| formula | symmetry | functional | remark | formation energy referenced to the P-1 phases of HgVO3 and CdVO3 [meV per atom] |
|---|---|---|---|---|
| V2HgCdO6 | P1 | HSE06+D3(BJ) | doubtful: the cell and its end members may not have kept one structure | -33.12 |